{"compound": "3C-silicon carbide", "system": "Sc substituting for Si, spin state with total moment 0 μB for defect charge +1 and 1 μB for defect charge 0", "method": "HSE06", "remark": "the spin is unsure; may be a broken-symmetry spin state; such energies were too low in their lab check", "vertical emission energy for radiative capture of an electron by the defect in charge state +1 [eV]": 1.77, "vertical optical transition energy for hole ionization at q = +1 [eV]": 0.46}
{"compound": "monoclinic ZrO2", "space_group": "P21/c", "system": "As on Zr's site, net spin 1 μB at charge 0 and 0 μB at charge -1", "method": "HSE06", "remark": "one charge is never the lowest (negative U); the host also self-traps holes; such energies were too low in their lab check", "E_em^vert (h⁺ capture, initial q = -1) [eV]": 0.83, "vertical optical transition energy for hole ionization at q = 0 [eV]": 3.13}